Simulation summary

Ca2MgAsSb in #36 by PBEsol -> lowest zone-center optical phonon frequency (negative if imaginary) 61.54 cm⁻¹
Na2ScPS4 in #10 by PBEsol -> lowest zone-center optical phonon frequency (negative if imaginary) -166.1 cm⁻¹, ε∞ (isotropic average) 9.376, directionally averaged long-wavelength refractive index 3.062
WPt2Cu in #123 by PBEsol -> lowest zone-center optical phonon frequency (negative if imaginary) 101.0 cm⁻¹
Cd3PBrI2 in #6, ε_[010] = +0.75%, uniaxial by PBEsol -> lowest zone-center optical phonon frequency (negative if imaginary) 23.92 cm⁻¹
MgCeSn in #139 by r²SCAN -> lowest zone-center optical phonon frequency (negative if imaginary) 63.92 cm⁻¹
ordered In0.2Ga0.8P in #160, ε_[0001] = +1%, uniaxial by r²SCAN -> lowest zone-center optical phonon frequency (negative if imaginary) 50.30 cm⁻¹, ε∞ (isotropic average) 9.565, directionally averaged long-wavelength refractive index 3.093
LaScIn4 in P6/mmm by SOGGA11 -> lowest zone-center optical phonon frequency (negative if imaginary) 32.07 cm⁻¹
silver thioaluminate (AgAlS2) in #33, 6 GPa by PBEsol -> lowest zone-center optical phonon frequency (negative if imaginary) 20.51 cm⁻¹, ε∞ (isotropic average) 6.269, directionally averaged long-wavelength refractive index 2.504 [experiment: AgAlS2 (chalcopyrite, I-42d) at ambient pressure: refractive index 2.3]
Ti2W5 in R-3m by HSE06 -> lowest zone-center optical phonon frequency (negative if imaginary) 134.2 cm⁻¹
ordered SnS0.4Te0.6 in #8 by PBEsol -> lowest zone-center optical phonon frequency (negative if imaginary) 12.55 cm⁻¹
Sr4SnTe5 in R-3m by r²SCAN -> lowest zone-center optical phonon frequency (negative if imaginary) 32.41 cm⁻¹
AlB4N4P in #160 by HSE06 -> lowest zone-center optical phonon frequency (negative if imaginary) 170.6 cm⁻¹
Rb2Li2GeO4 in #12, in the Rb2Li2PbO4 lattice by r²SCAN -> lowest zone-center optical phonon frequency (negative if imaginary) -246.0 cm⁻¹, ε∞ (isotropic average) 3.366, directionally averaged long-wavelength refractive index 1.835
Y2NO in R-3m by HSE06 -> lowest zone-center optical phonon frequency (negative if imaginary) 159.8 cm⁻¹
Bi2Ti4O11 in C2/m, +0.5% uniaxial strain along [010] by PBEsol -> lowest zone-center optical phonon frequency (negative if imaginary) -32.54 cm⁻¹
Na2TlPSe4 in #121 by LDA -> lowest zone-center optical phonon frequency (negative if imaginary) 10.01 cm⁻¹, ε∞ (isotropic average) 6.740, directionally averaged long-wavelength refractive index 2.596, birefringence Δn (ne − no) 0.248